DFT results

1. Zn$_{2}$Au$_{6}$Ge in C2/m: r²SCAN unscreened plasma energy of free electrons 6.45 eV, least unscreened plasma energy over polarisations 5.94 eV, plasmonic quality −ε1/ε2 at 633 nm 1.3, sunlight absorbed by an opaque piece 23 %, daylight through a 10 nm film 25 %, width of hyperbolic range 0.00 eV